Computed values

| Compound | Symmetry | Theory | Remark | Result |
|---|---|---|---|---|
| SrCN₂ (01-12) [R-3m]/SnO₂ (110) [P4₂/mnm] junction | - | r²SCAN+rVV10 with HSE06 band edges | - | valence-band offset (film minus the substrate) 1.41 eV; conduction-band offset (film minus the substrate) 2.96 eV |
| I4/mcm SrS2(001) on Fd-3m Ge(100), fit 2 | - | r²SCAN+rVV10 with HSE06 band edges | - | valence-band offset (film minus the substrate) 0.231 eV; conduction-band offset (film minus the substrate) 1.94 eV |
| Ag (100) [Fm-3m] deposited on ZnGa₂Te₄ (100) [I-4] | - | r²SCAN+rVV10 | this method failed a lab check: work of separation | work per unit area to separate the interface into two free surfaces 0.817 J/m^2 |
| Nb₅Te₄ (100) [I4/m] deposited on CoSi₂ (110) [Fm-3m] | - | r²SCAN+rVV10 | - | work per unit area to separate the interface into two free surfaces 0.908 J/m^2; shortest film–substrate distance 2.52 Å; contact potential difference V_CPD -0.922 eV |
| Au (111) [Fm-3m] deposited on ZrO₂ (100) [P4₂/nmc], fit 4 | - | r²SCAN+rVV10 | this method failed a lab check: work of separation | work per unit area to separate the interface into two free surfaces 0.962 J/m^2 |
| P63/mmc Mg(0001) on I-42d MgSiAs2(110) | - | r²SCAN+rVV10 | this method failed a lab check: work of separation | work per unit area to separate the interface into two free surfaces 0.986 J/m^2 |
| Ca₂Nb₂O₇ (110) [Fd-3m] with an YMg (110) [Pm-3m] overlayer | - | r²SCAN+rVV10 with HSE06 band edges | this method failed a lab check: a barrier's change between two metals on one substrate | Schottky barrier to the conduction band 0.695 eV; Schottky barrier to the valence band 2.23 eV |
| BiPO₄ (10-10) [P3₁21] deposited on SrMg₂Sb₂ (10-11) [P-3m1] | - | r²SCAN+rVV10 | - | shortest film–substrate distance 1.95 Å |
| bilayer Nb₂AgTe₄ | - | r²SCAN+rVV10 | this method failed a lab check: work of separation | energy per unit area required to separate the layers 0.459 J/m^2 |
| Pm-3m HfRu(110) on I4/mmm Ba2ZrO4(001) | - | r²SCAN+rVV10 | this method failed a lab check: work of separation | work per unit area to separate the interface into two free surfaces 1.21 J/m^2 |
| Ba₂PbO₄ (001) [I4/mmm] deposited on RbAu (110) [Pm-3m] | - | r²SCAN+rVV10 | - | work per unit area to separate the interface into two free surfaces 0.485 J/m^2; shortest film–substrate distance 2.69 Å; interface dipole Δ -0.190 eV |
| MoB₂ (10-14) [R-3m] deposited on TiC (100) [Fm-3m] | - | r²SCAN+rVV10 | - | work per unit area to separate the interface into two free surfaces 2.96 J/m^2; shortest film–substrate distance 1.60 Å; contact potential difference V_CPD 0.234 eV |
| interface of Al₀.₁₂₅Ga₀.₈₇₅As₀.₆₈₇₅P₀.₃₁₂₅ with GaAs₁₋ₓPₓ (x = 0.5), pseudomorphic on GaAs(001) | - | HSE06 + spin-orbit coupling | - | conduction-band offset (second layer minus the first layer) 0.0523 eV; valence-band offset (first layer minus the second layer) -0.0113 eV; computed Eg(first layer) 1.69 eV; computed Eg(second layer) 1.73 eV |
| SrZrO₃ (100) [Pm-3m] with a LaGa₂ (10-12) [P6/mmm] overlayer, fit 2 | - | r²SCAN+rVV10 with HSE06 band edges | this method failed a lab check: a barrier's change between two metals on one substrate | Schottky barrier to the conduction band 0.971 eV; Schottky barrier to the valence band 3.88 eV |
| GaRu/HfO₂ | - | r²SCAN with HSE06 band edges | a learned potential made the glass; doubtful | Schottky barrier to the valence band 3.90 eV |
| YN (100) [Fm-3m] with an Au (111) [Fm-3m] overlayer | - | r²SCAN+rVV10 with HSE06 band edges | this method failed a lab check: a barrier's change between two metals on one substrate | Schottky barrier to the conduction band 0.130 eV; Schottky barrier to the valence band 0.934 eV |
| Cd (0001) deposited on Ta-terminated TaN (10−12) (tungsten carbide type) | - | r²SCAN+rVV10 | - | reversible work per unit area to separate the interface into two free surfaces 2.57 J/m^2; min(W_sep, 2γ_metal) 0.919 J/m^2; equilibrium contact angle 0 degrees; interface distance d_int 1.77 Å |
| Sr₃SiO₅ (110) [P4/ncc] with a Mo₅Si₃ (101) [I4/mcm] overlayer | - | r²SCAN+rVV10 with HSE06 band edges | this method failed a lab check: a barrier's change between two metals on one substrate | Schottky barrier to the conduction band 2.43 eV; Schottky barrier to the valence band 3.18 eV |
| PtIn₂ (111) [Fm-3m] deposited on TiN (100) [Fm-3m], fit 2 | - | r²SCAN+rVV10 | - | work per unit area to separate the interface into two free surfaces 1.04 J/m^2; shortest film–substrate distance 2.49 Å; contact potential difference V_CPD 1.39 eV |
| MnPS₃ (001) [C2/m] deposited on Si (111) [Fd-3m] | - | r²SCAN+rVV10 | - | shortest film–substrate distance 3.21 Å |
| GeS on PbI2 | - | r²SCAN+rVV10 with HSE06 band edges | this method failed a lab check: barrier for holes | valence-band offset (bottom layer minus the top layer) -1.32 eV |
| Zr₃N₂ | R-3c | DFT-r2SCAN | - | compression modulus 206 GPa |
| W deposited on ZnS (110) | - | r²SCAN with HSE06 band edges | this method failed a lab check: a barrier's change between two contacts on one III–V crystal; this method failed a lab check: a barrier's change between two nitrides or other such compounds on Si or Ge | Schottky barrier to the conduction band 1.46 eV; Schottky barrier to the valence band 1.90 eV |
| interface of InₓGa₁₋ₓP (x = 0.5) with In₀.₀₆₂₅Al₀.₈₇₅Ga₀.₀₆₂₅P, pseudomorphic on GaAs(001) | - | HSE06 + spin-orbit coupling | - | conduction-band offset (second layer minus the first layer) -0.379 eV; valence-band offset (first layer minus the second layer) 0.346 eV; computed Eg(first layer) 1.94 eV; computed Eg(second layer) 1.91 eV |